Crystal  Symmetry  System  Functional  Remark  Result
Bi4Se7S  Cm  -  r²SCAN+D3(BJ)  -  shortest center-to-vertex distance in the Se coordination polyhedron 2.351 Å; longest Se–X distance (X = first-shell neighbor) 2.951 Å
ZrTiSe3Te  Cm, No. 8  -  r²SCAN+rVV10  -  shortest center-to-vertex distance in the Se coordination polyhedron 2.559 Å; longest Se–X distance (X = first-shell neighbor) 2.680 Å
MoSe2  P2_1/m, No. 11  -  r²SCAN+D3(BJ)  -  shortest center-to-vertex distance in the Se coordination polyhedron 2.493 Å; longest Se–X distance (X = first-shell neighbor) 2.642 Å
NiSbSe4  C2/m, No. 12  -  r²SCAN+rVV10  -  shortest center-to-vertex distance in the Se coordination polyhedron 2.414 Å; longest Se–X distance (X = first-shell neighbor) 2.449 Å
Hg3Zn5S6Se2  P3m1, No. 156  -0.8% biaxial strain in the (0001) plane  DFT-r2SCAN  doubtful: the cell may not be fully relaxed  shortest center-to-vertex distance in the Se coordination polyhedron 2.435 Å; longest Se–X distance (X = first-shell neighbor) 2.623 Å
Cu4Hg2SnGeSe8  Amm2, No. 38  +2.25% shear strain between [010] and [100]  DFT-r2SCAN  doubtful: the differences between the cells may be largely numerical noise or rounding  shortest center-to-vertex distance in the Se coordination polyhedron 2.410 Å
ordered GeS0.25Se0.75  Pm, No. 6  -  r²SCAN+rVV10  -  shortest center-to-vertex distance in the Se coordination polyhedron 2.549 Å; longest Se–X distance (X = first-shell neighbor) 2.569 Å
RuAsSe  P2_1, No. 4  -  DFT-HSE06  -  shortest center-to-vertex distance in the Se coordination polyhedron 2.400 Å; longest Se–X distance (X = first-shell neighbor) 2.534 Å
RuSe4  C2/m, No. 12  -  r²SCAN+rVV10  -  shortest center-to-vertex distance in the Se coordination polyhedron 2.423 Å; longest Se–X distance (X = first-shell neighbor) 2.551 Å
Mo3S2Se4  Cm, No. 8  -  r²SCAN+D3(BJ)  -  shortest center-to-vertex distance in the Se coordination polyhedron 2.518 Å; longest Se–X distance (X = first-shell neighbor) 2.533 Å
As2Se3  C2/m, No. 12  -  HSE06+D3  -  shortest center-to-vertex distance in the Se coordination polyhedron 2.403 Å; longest Se–X distance (X = first-shell neighbor) 2.859 Å